Computed values

At the rSCAN level, a Nb dopant on a Ge site in Ge1 Hf1 O6 Zn2 in R3 (sublattice concentration 1/4) (remark: doubtful: it includes the strain energy of another functional's geometry) shows a substitution energy E_sub of -1.45 eV.
According to PET-OMat-S+D3(BJ) (machine-learned potential), a N dopant on a S site in ordered AlSe0.5S0.5 in P-6m2 (sublattice concentration 1/8) has a substitution energy E_sub of 1.35 eV.
According to PET-MAD-S 1.6 (machine-learned potential), a Sc dopant on a Hf site (next to 4 Al, 6 Hf and 2 Zr) in Al1 Hf2 Zr1 in Pmm2 (sublattice concentration 1/16) has a substitution energy E_sub of 0.01 eV.
At the PBEsol level, an In dopant on a Ba site in Ba2 Nb1 O6 Zr1 in P4/mmm (sublattice concentration 1/8) shows a substitution energy E_sub of 3.76 eV.
At the PBEsol level, an In dopant on a Sn site (site 2 of 2) in ordered Mg0.5Zn0.5SnO3 in R3 (sublattice concentration 1/8) (remark: doubtful: it includes the strain energy of another functional's geometry) shows a substitution energy E_sub of 2.04 eV.
At the LAK level, a Ta dopant on a Zr site (4-fold site) in Ge1 O8 Zr3 in I-42m (sublattice concentration 1/6) (remark: doubtful: it includes the strain energy of another functional's geometry) shows a substitution energy E_sub of 3.18 eV.
At the rev-vdW-DF2 level, Cl substituting for Te in zinc-blende CdTe in F-43m (1 in 16) (remark: doubtful: it includes the strain energy of another functional's geometry) shows a substitution energy E_sub of 0.03 eV.
According to PBE+D3(BJ), a vanadium dopant on a Ta site in S4 Ta1 W1 in P-6m2 (+1% biaxial strain in the (0001) plane, 1/4 doping) has a substitution energy E_sub of 0.57 eV.
At the r²SCAN level, Ge substituting for Sn in chalcopyrite BeSnAs2 in I-42d (1 in 8) shows a substitution energy E_sub of 0.19 eV.
According to PBE+D3, a Ga dopant on an Al site in Al1 Cu1 in R-3m (sublattice concentration 1/16) (remark: doubtful: it includes the strain energy of another functional's geometry) has a substitution energy E_sub of 0.14 eV.
According to PBEsol, a Ga dopant on a Cd site in CdIn2O4 (cadmium indium oxide) in I4_1/amd (sublattice concentration 1/4) (remark: doubtful) has a substitution energy E_sub of -0.72 eV.
According to SevenNet-l3i5 (machine-learned potential), an Y dopant on a Ca site (5-fold site) in Al1 Bi1 Ca4 in P4mm (sublattice concentration 1/16) has a substitution energy E_sub of 0.35 eV.